First-principles data

Ir (Fm-3m), interstitial O at the 1/2⟨110⟩ 60° dislocation, Burgers vector 1/2⟨110⟩, line along ⟨110⟩, glide plane (111), one defect per 8.1 Å of line | RPBE on PBEsol geometries (remark: the same calculation in r2SCAN missed its lab check in other metals) | defect–dislocation binding energy, positive for attraction 1.82 eV
Si$_{30}$C$_{10}$O$_{55}$H$_{30}$ supercell representing OSG (SiCOH) with 1 terminal methyl per 3 Si, reaction Si-O + HCl → Si-Cl + H-O of one molecule with one Si-O bond, at one 1.63 Å bond selected for a low product energy, attacked Si coordinated by 3 O and 1 C, leaving O by 2 Si, Si–O–Si angle 151° | transition-state theory on r2SCAN+rVV10 (remark: not checked against measurements; the glass is a bond-switching model; rough, as the saddle's unstable mode wasn't resolved; no tunnelling or back reaction) | log10 of the attempt frequency in s⁻¹ at 900 °C, including the zero-point energy factor 12.0
the gas-phase dissociative ionization e⁻ + RuCl3(NH2) → RuCl3⁺ + NH2 + 2 e⁻ | r2SCAN-D4//ωB97X-D3(BJ) (remark: not checked against measurements) | thermodynamic threshold (T = 0 K) 11.64 eV
elemental silicon (Fd$\bar{3}$m), ordered substitutional alloy with Sb occupying 1/16 of the Si sites, neutral Si$_{15}$Sb supercell, space group F$\bar{4}$3m, uniaxial tension along [111], all other stress components relaxed | r2SCAN | lateral strain in the [1$\bar{1}$0] direction at 15% elongation -2.0 % | lateral strain in the [1$\bar{1}$0] direction at 16.2% elongation -2.0 % | lateral strain in the [1$\bar{1}$0] direction at 17.5% elongation -2.0 % | lateral strain in the [1$\bar{1}$0] direction at 20% elongation -2.0 %